DFT results

When K-doped tetragonal (P42/nmc) ZrO2 with K on 6.25% of cation sites and compensating vacancies on 4.69% of O sites (cell and ions relaxed to zero stress, single Zr30K2O61 SQS cell) is calculated with r2SCAN+rVV10 (remark: this method missed its lab check; a more distorted form of the stress-free polar phase is lower; the tetragonal cell is distorted, and is tetragonal only on average; nearer to cubic than to tetragonal), the total energy difference with respect to the polar Pca2_1 polymorph is -64.4 meV per formula unit.
We ran HSE06 on r2SCAN geometries on an O atom (bonded to 2 In and 1 Ga at 1.85 to 2.16 Å) in In-Ga-O in the amorphous phase (In:Ga at. ratio 2:1) (non-defective cell, melt-quench realization 7) (remark: such values missed their lab check; a learned potential made the glass) and found that its ¹⁷O quadrupole coupling C_Q (eQV_zz/h) is 5.35 MHz.
We ran PBEsol ΔSCF on r2SCAN+rVV10 geometries on a Cl atom (in Cl3Nb; bonded to Nb; Cl-Nb 2.33 Å) of reacted NbCl5 (split into Cl3Nb (on Al and Ru) and 2 × Cl (on Al and Ru)) on pristine RuAl(110) (coverage 1.00 × 10¹⁴ cm⁻²) (remark: not checked against measurements; other products may be lower) and found that its ΔEB(Cl 2p3/2) + Φ(adsorbate-free surface), relative to the average over 5 Cl bonded to Nb in gaseous NbCl5 is -2.32 eV.
We ran HSE06 on the Cl_O-V_O associate in monoclinic zirconium dioxide (space group P2_1/c) (charge 0, spin 1/2, on the O site with 3 Zr at a mean 2.09 Å and the O site with 3 Zr at a mean 2.09 Å, about C1 symmetry, nucleus: Zr with 5 O at 2.11 to 2.34 Å and 1 Cl at 2.42 Å, with the most spin) (remark: not checked against measurements) and found that its ⁹¹Zr quadrupole coupling constant CQ is -40.0 MHz and its ηQ is 0.13.
When an O atom (bonded to 3 In and 1 Ga; 2.51 Å from the defect) at interstitial H (charge -1; as a hydroxyl; nearest metals Ga at 2.4 Å, Ga at 2.4 Å, In at 3.0 Å, In at 3.0 Å and Zn at 3.3 Å) in amorphous 3:1:1 indium-gallium-zinc oxide is calculated with LAK on r2SCAN geometries (remark: such values missed their lab check; a learned potential made the glass; metals trap two of the electrons, and in HSE06 such forms are almost never as stable as charge +1; includes a lasting rearrangement of the glass), the ¹⁷O quadrupole coupling C_Q (eQV_zz/h) is -2.64 MHz.
We ran RPBE on Sb_6/RuO2(110) (clean surface) (most stable configuration found, no reaction with the surface) (remark: the same calculation in r2SCAN+rVV10 missed its lab check; a larger cell may hold a lower, longer shape; the slab's magnetism may be an artefact) and found that its energy per atom to break the cluster up completely into isolated adatoms on the surface is 0.51 eV, its energy required to detach a single atom from the cluster onto the bare surface as an isolated adatom is 0.43 eV, its Eb/n relative to isolated gas-phase atoms (positive = bound) is 2.54 eV, its energy to split into supported clusters of 4 and 2 atoms is 0.07 eV and its energy to split into supported clusters of 3 and 3 atoms is 0.43 eV.
We ran r2SCAN+rVV10//rev-vdW-DF2 on the reaction SiH3Cl* → SiH3* + Cl* on Si-terminated CoSi2(111) precovered with 5.4 Co per nm² (1.12 nm² cell) (remark: the same calculation in rev-vdW-DF2 missed its lab check on clean surfaces' barriers; the barrier may be too low, as DFT didn't follow the whole path; it binds differently on the clean surface) and found that its transition-state destabilisation relative to the clean surface, both energies referenced to the gas (positive = less stable) is -2.49 eV.
When an O atom (neighbours Zn at 2.00 Å (which has 4 O), Zn at 2.02 Å (4 O), Zn at 2.07 Å (4 O), In at 2.12 Å (4 O); 2.32 Å from the defect) at an O vacancy (charge +2; the missing O was bonded to 2 In and 1 Zn; nearest metals Zn at 2.1 Å, In at 2.4 Å, In at 2.8 Å, Zn at 3.1 Å and Zn at 3.1 Å) in amorphous 2:1:3 indium-gallium-zinc oxide (spectrum broadened by 1 eV, photon energies calibrated using the experimental ZnO peak) is calculated with r2SCAN with half a core hole (remark: not checked against measurements; a learned potential made the glass; includes a lasting rearrangement of the glass), the σ_peak (O K-edge absorption, 1st of 2 peaks) is 1.19 Mb and the O K-edge absorption cross section at the 2nd of 2 peaks is 1.24 Mb.